First-principles data

We ran DFT (PBE) on Zr2Co12As7 (P-6) and found that its net spin moment is 0.32 μ_B/atom.

We ran r2SCAN meta-GGA on MnFeAl4O8 (I-4m2) and found that its net spin moment is 0.07 μ_B/atom.

We ran DFT (PBEsol) on EuAgBi (P63/mmc) (+3% biaxial strain in the (0001) plane) and found that its net spin moment is 2.32 μ_B/atom.

We ran PBE+D3(BJ) on V2Mo2S5Se3 (P3m1) (on the lattice of W2Mo2S5Se3) and found that its net spin moment is 0.14 μ_B/atom.